formula & symmetry & system & theory & remark & ⁷⁵As isotropic hyperfine coupling constant a_iso [MHz] & axial component T of the As-75 hyperfine tensor (A∥ = a_iso + 2T) [MHz] \\
\hline
zinc-blende gallium(III) arsenide & F-43m & V_Ga center, charge -1, spin 1, about C3v symmetry, nucleus: As with 4 Ga at 2.45 to 2.47 Å, 4.12 Å from the atom with the most spin, mean of 3 alike & HSE06 & probably depends on the cell's size; the isotropic part lacks core polarization; in a test radical the isotropic part was over 25% off the all-electron value & 4.80 & 5.96 \\
low quartz (silicon dioxide) & - & As_Si-V_O complex, charge 0, spin 1/2, about C1 symmetry, nucleus: As with 3 O at 1.77 to 1.78 Å, part of the defect, 2.93 Å from the atom with the most spin & r2SCAN on HSE06 geometries & the isotropic part lacks core polarization; in a test radical the isotropic part was over 25% off the all-electron value & 1687 & 43.7 \\
4H-carborundum & P6_3mc & As_Si-V_C complex, 4H polytype, charge +2, spin 1/2, on the hexagonal site of C and the hexagonal site of Si, about C3v symmetry, nucleus: As with 3 C at 1.95 Å, part of the defect and with the most spin & DD-PBE0 on HSE06 geometries & the isotropic part lacks core polarization & 1179 & 87.0 \\
α-aluminium oxide & - & As_Al center, charge -3, spin 1/2, about C1 symmetry, nucleus: As with 2 O at 1.99 to 2.01 Å, part of the defect and with the most spin & HSE06 & this charge is never the stable one; the isotropic part lacks core polarization; in a test radical the isotropic part was over 25% off the all-electron value & -122 & 245 \\
monoclinic hafnium dioxide & P2_1/c & As_Hf center, charge -2, spin 1/2, about C1 symmetry, nucleus: As with 2 O at 1.85 to 1.86 Å, part of the defect and with the most spin & DD-PBE0 on HSE06 geometries & this charge is never the stable one; the isotropic part lacks core polarization & -149 & 287 \\